First-principles data

crystal; space group; case; theory; remark; net magnetization [μB per atom]
Co₂Pd₃; Cmmm; spins parallel; HSE06; -; 0.99
ErPdBi; F-43m; -; WC; -; 0.88
Ba₂FeTaO₆ (barium iron tantalate); P4/mmm; +1.6% biaxial strain in the (001) plane, other dimensions held; HSE06; not the ground state; 0.50
SnVS3Se; Pm; -; rVV10; -; 0.12
CoHfInPd; P4₂/mmc; -; GGA-PBEsol; doubtful; 0.17
Os3Ge; Pm-3m; -; MVS; -; 0.84
NdBiSbO4Cl; I4/mmm; -; GGA-PBEsol; -; 0.37
Ni₂Pd; P3̄m1; -0.75% biaxial strain in the (0001) plane; GGA-PBEsol; -; 0.56
K2AgMnBr6; C2/m; spins alternating (110) planes; r²SCAN; -; 0.00
BrCs₂F₆Fe; I4/mmm; -1.2% uniaxial strain along [110]; GGA-PBEsol; -; 0.50
GePu₃; P4mm; -; rev-vdW-DF2; -; 0.00
Fe₄MnPt₃; Pm; +1% biaxial strain in the (001) plane; r²SCAN; -; 0.00